DFT results

Calculations on Au2ClI5Na4 [C2/m] with PBEsol yield a calculated minimum vertical band gap of 1.231 eV.